Calculations on W on Hf's site next to interstitial H in monoclinic HfO2 in P21/c (net spin 0 μB at charge +3 and 1 μB at charge +2) with HISS (remark: the pair isn't bound at some charges; such values missed their lab check) yield a relaxation energy (charge +3, from the geometry of charge +2) of 0.98 eV, a Huang Rhys factor (charge +3, from the geometry of charge +2) of 17, an effective phonon energy (charge +3, along the +3/+2 configuration coordinate) of 50 meV, a relaxation energy (charge +2, from the geometry of charge +3) of 1.02 eV, a Huang Rhys factor (charge +2, from the geometry of charge +3) of 18 and an effective phonon energy (charge +2, along the +3/+2 configuration coordinate) of 49 meV.
Calculations on a Sc atom occupying a Si lattice site (Sc_Si) in 3C-silicon carbide (total magnetization (μB): 1 for q = 0, 0 for q = -1) with HSE06 (remark: such values missed their lab check) yield a relaxation energy (charge 0, from the geometry of charge -1) of 0.40 eV, a Huang Rhys factor (charge 0, from the geometry of charge -1) of 7.5, an effective phonon energy (charge 0, along the 0/-1 configuration coordinate) of 47 meV, a relaxation energy (charge -1, from the geometry of charge 0) of 0.49 eV, a Huang Rhys factor (charge -1, from the geometry of charge 0) of 8.9 and an effective phonon energy (charge -1, along the 0/-1 configuration coordinate) of 50 meV.
With HISS, we obtain for a Pb atom occupying a Zr lattice site (Pb_Zr) in monoclinic zirconium dioxide (total magnetization (μB): 0 for q = 0, 1 for q = -1) (remark: one charge is never the lowest (negative U); such values missed their lab check) a relaxation energy (charge 0, from the geometry of charge -1) of 1.27 eV, a Huang Rhys factor (charge 0, from the geometry of charge -1) of 21, an effective phonon energy (charge 0, along the 0/-1 configuration coordinate) of 56 meV, a relaxation energy (charge -1, from the geometry of charge 0) of 1.29 eV, a Huang Rhys factor (charge -1, from the geometry of charge 0) of 23 and an effective phonon energy (charge -1, along the 0/-1 configuration coordinate) of 51 meV.
Calculations on vanadium (V, which isn't a vacancy) on Ti's site in anatase TiO2 in I41/amd (net spin 0 μB at charge +1 and 1 μB at charge 0) with HSE06 (remark: such values missed their lab check) yield a relaxation energy (charge +1, from the geometry of charge 0) of 0.93 eV, a Huang Rhys factor (charge +1, from the geometry of charge 0) of 19, an effective phonon energy (charge +1, along the +1/0 configuration coordinate) of 43 meV, a relaxation energy (charge 0, from the geometry of charge +1) of 1.16 eV, a Huang Rhys factor (charge 0, from the geometry of charge +1) of 24 and an effective phonon energy (charge 0, along the +1/0 configuration coordinate) of 42 meV.
With r²SCAN, we obtain for a Fe atom occupying an Y lattice site (Fe_Y) in C-type yttria (on Y bonded to 6 O at 2.28 Å on average, magnetization 5 μB per cell at charge 0 and 4 μB per cell at charge -1) (remark: such values missed their lab check) a relaxation energy (charge 0, from the geometry of charge -1) of 1.08 eV, a Huang Rhys factor (charge 0, from the geometry of charge -1) of 20, an effective phonon energy (charge 0, along the 0/-1 configuration coordinate) of 49 meV, a relaxation energy (charge -1, from the geometry of charge 0) of 1.06 eV, a Huang Rhys factor (charge -1, from the geometry of charge 0) of 21 and an effective phonon energy (charge -1, along the 0/-1 configuration coordinate) of 44 meV.
Calculations on H at an interstitial site (Hᵢ) in alpha-quartz germania (total magnetization (μB): 0 for q = +1, 1 for q = 0) with HISS (remark: one charge is never the lowest (negative U); such values missed their lab check) yield a relaxation energy (charge +1, from the geometry of charge 0) of 2.69 eV, a Huang Rhys factor (charge +1, from the geometry of charge 0) of 100, an effective phonon energy (charge +1, along the +1/0 configuration coordinate) of 24 meV, an effective phonon energy (charge 0, along the +1/0 configuration coordinate) of 23 meV and an emission width at 0 K (hole capture at charge 0) of 0.60 eV.
With r²SCAN, we obtain for a C atom occupying an O lattice site (C_O) in ordered Hf₀.₅Zr₀.₅O₂ in Pc, no. 7 (O position, neighbour shell 2 Hf + 2 Zr averaging 2.19 Å, spin moment 1 μB at q = +3, 0 μB at q = +2) (remark: it has rearranged away from the named sites; such values missed their lab check) a relaxation energy (charge +3, from the geometry of charge +2) of 1.10 eV, a Huang Rhys factor (charge +3, from the geometry of charge +2) of 33, an effective phonon energy (charge +3, along the +3/+2 configuration coordinate) of 27 meV, a relaxation energy (charge +2, from the geometry of charge +3) of 1.03 eV, a Huang Rhys factor (charge +2, from the geometry of charge +3) of 33 and an effective phonon energy (charge +2, along the +3/+2 configuration coordinate) of 25 meV.
With r²SCAN, we obtain for W at an interstitial site (Wᵢ) in α-aluminum oxide (total magnetization (μB): 2 for q = +2, 1 for q = +1) (remark: such values missed their lab check) a relaxation energy (charge +2, from the geometry of charge +1) of 1.10 eV, a Huang Rhys factor (charge +2, from the geometry of charge +1) of 13, an effective phonon energy (charge +2, along the +2/+1 configuration coordinate) of 75 meV, a relaxation energy (charge +1, from the geometry of charge +2) of 1.09 eV, a Huang Rhys factor (charge +1, from the geometry of charge +2) of 13 and an effective phonon energy (charge +1, along the +2/+1 configuration coordinate) of 74 meV.
Calculations on the C-F pair (C_O–F_O) in quartz (silica) in P3₂21, no. 154 (total magnetization (μB): 0 for q = +3, 1 for q = +2) with HSE06 (remark: one charge is never the lowest (negative U); the pair isn't bound at some charges; an unsure charge correction; such values missed their lab check) yield a relaxation energy (charge +3, from the geometry of charge +2) of 1.58 eV, a Huang Rhys factor (charge +3, from the geometry of charge +2) of 26, an effective phonon energy (charge +3, along the +3/+2 configuration coordinate) of 53 meV, a relaxation energy (charge +2, from the geometry of charge +3) of 1.60 eV, a Huang Rhys factor (charge +2, from the geometry of charge +3) of 27 and an effective phonon energy (charge +2, along the +3/+2 configuration coordinate) of 53 meV.
Calculations on Ca on Ga's site next to Cd on Ga's site in wurtzite GaN in P63mc (net spin 0 μB at charge 0 and 1 μB at charge -1) with r²SCAN (remark: the spin is unsure; may be a broken-symmetry spin state; depends on the cell's size; such values missed their lab check) yield a relaxation energy (charge 0, from the geometry of charge -1) of 0.16 eV, a Huang Rhys factor (charge 0, from the geometry of charge -1) of 2.2, an effective phonon energy (charge 0, along the 0/-1 configuration coordinate) of 29 meV, a relaxation energy (charge -1, from the geometry of charge 0) of 0.16 eV, a Huang Rhys factor (charge -1, from the geometry of charge 0) of 2.2 and an effective phonon energy (charge -1, along the 0/-1 configuration coordinate) of 33 meV.
With DD-r²SCAN, we obtain for a Pd atom occupying an Al lattice site (Pd_Al) in wurtzite aluminum nitride (total magnetization (μB): 1 for q = -2, 0 for q = -3) (remark: such values missed their lab check) a relaxation energy (charge -2, from the geometry of charge -3) of 0.92 eV, a Huang Rhys factor (charge -2, from the geometry of charge -3) of 39, an effective phonon energy (charge -2, along the -2/-3 configuration coordinate) of 19 meV, a relaxation energy (charge -3, from the geometry of charge -2) of 0.90 eV, a Huang Rhys factor (charge -3, from the geometry of charge -2) of 34 and an effective phonon energy (charge -3, along the -2/-3 configuration coordinate) of 22 meV.
With HISS, we obtain for the Ga-W pair (Ga_Zn–W_In) in IGZO in P2/m, no. 10 (ordered-cation cell, In site, coordination number 6 (O), d_avg = 2.19 Å, M = 1 μB (q = +3), M = 2 μB (q = +2)) (remark: the pair isn't bound at some charges; such values missed their lab check) a relaxation energy (charge +3, from the geometry of charge +2) of 1.10 eV, a Huang Rhys factor (charge +3, from the geometry of charge +2) of 23, an effective phonon energy (charge +3, along the +3/+2 configuration coordinate) of 43 meV, a relaxation energy (charge +2, from the geometry of charge +3) of 1.11 eV, a Huang Rhys factor (charge +2, from the geometry of charge +3) of 24 and an effective phonon energy (charge +2, along the +3/+2 configuration coordinate) of 41 meV.